r²SCAN+rVV10//rev-vdW-DF2 gives RuO(OH)* dissociation to RuO₂* + H* at the (10-15) surface of ruthenium (remark: this method puts whole depositions too far uphill) a reaction energy (each species adsorbed separately) of -0.28 eV.

optB88-vdW//r²SCAN+rVV10 gives the reaction Mo(NtBu)2(NMe2)2 → Mo(NtBu)2(NMe2)* + NMe2* (Mo(NtBu)2(NMe2)2 = bis(tert-butylimido)bis(dimethylamido)molybdenum) at a full inhibitor layer of ethanol (bound by EtOH → C2H5O* + ½ H2; 5.9 per nm²), less one molecule per cell, on clean molybdenum (110) surface (surface cell area 1.54 nm²) (remark: not checked against measurements; a product has no bond to the surface, and might desorb; the inhibitors move aside, over an unknown barrier; the reference layer relaxed to a lower form) a reaction energy (from the separated reactants to the adsorbed products) of -0.06 eV.